DFT results

GGA-PBE predicts that vacancy-ordered double perovskite Cs2SnCl6 ((001) in-plane biaxial strain of +1%) has a density of 3.173 g/cm³, a mean distance to the nearest neighbour of 2.772 Å, a shortest distance from Cs to its first shell of neighbours of 3.804 Å, a longest distance from Cs to its first shell of neighbours of 3.838 Å and a strain normal to the (001) plane of -0.937 %.
GGA-PBEsol predicts that monoclinic ordered Na0.5Li0.5Pd3 [C2/m] ((001) in-plane biaxial strain of -2%) has a theoretical band gap of 0.00 eV.
LAK predicts that trigonal intermetallic PdAuSn2 [P-3m1] (uniaxial strain ε = +2% along [0001]) has a theoretical band gap of 0.00 eV.
GGA-PBE predicts that monoclinic gadolinium indium oxide (GdInO3) [C2/m] has a density of 7.108 g/cm³, a mean distance to the nearest neighbour of 2.175 Å, a lattice constant a of 12.40 Å, a lattice constant b of 3.438 Å, a lattice constant c of 7.277 Å and a β of the conventional cell of 105.4 °.
GGA-PBEsol gives tetragonal ordered In0.5Al0.5Sb [P-4m2] (uniaxial strain ε = +0.5% along [100]) a lattice constant c of 6.316 Å, a density of 5.014 g/cm³, a mean distance to the nearest neighbour of 2.718 Å, a shortest distance from Al to its first shell of neighbours of 2.687 Å, a longest distance from Al to its first shell of neighbours of 2.691 Å and a mean transverse strain of -0.139 %.
GGA-PBEsol predicts that rhombohedral ruthenium niobium oxide (RuNb3O8) [R-3] has a density of 6.822 g/cm³, a mean distance to the nearest neighbour of 2.029 Å, a lattice constant a of 7.071 Å, a lattice constant c of 8.565 Å and a mean distance from the Nb site to its 6 nearest neighbours of 2.032 Å.
PET-OMAD-S (machine-learned potential) gives cubic iridium silicide (IrSi2) [Fm-3m] (uniaxial strain ε = +1.2% along [001]) an energy relative to the unstrained cell of 0.537 meV/atom and a uniaxial stress, positive in tension of 0.810 GPa.
PBE+D3(BJ) gives trigonal aluminum sulfide (Al2S3) [P-3m1] a density of 2.748 g/cm³, a mean distance to the nearest neighbour of 2.356 Å, a lattice constant a of 3.461 Å, a lattice constant c of 8.747 Å and a mean distance from the S site to its first shell of neighbours of 2.449 Å. Measurements on Al2S3 (wurtzite) find a density of 2550 kg/m³.
r²SCAN gives monoclinic zirconium tungsten titanium silicide (Zr2WTiSi4) [Pm] a volume of 15.9 Å³ per atom.
DFT-LDA gives rhombohedral intermetallic Fe3Co [R-3m] a formation energy of 0.03 eV per atom.
PBE+U predicts that monoclinic magnesium chromium cobalt oxide (Mg2Cr3CoO8) [C2/m] has a lattice constant a of 10.24 Å, a lattice constant b of 5.971 Å, a lattice constant c of 5.922 Å and a β of the conventional cell of 125.2 °.
GFN1-xTB (tight binding) gives TaW2MoS8 [P3m1] (remark: doubtful: it relaxed to a cell whose proportions differ from the given one's by over 8%) a lowest optical phonon at the zone centre (negative if imaginary) of 11.82 cm⁻¹.
optB88-vdW predicts that cubic ordered Ba0.5Sr0.5Hf0.5Ti0.5O3 [F-43m] (at a pressure of 5 GPa) has a volume of 13.1 Å³ per atom.
RPBE gives rock-salt InSb [Fm-3m] a density of states within about 0.2 eV of the Fermi level of 0.691 states/eV per atom and a mean Fermi velocity of 9.376 10⁵ m/s.
BLYP gives tetragonal ordered Ba0.5Sr0.5Mo0.5W0.5O4 [I-4] a volume of 16.9 Å³ per atom.
r²SCAN gives trigonal nickel aluminum arsenide (Ni4AlAs3) [P-3m1] (P-3m1 configuration, 25% heteroatomic pairs) (remark: doubtful: it includes the strain energy of another functional's geometry) an energy relative to the P-6m2 order of -0.201 meV/atom.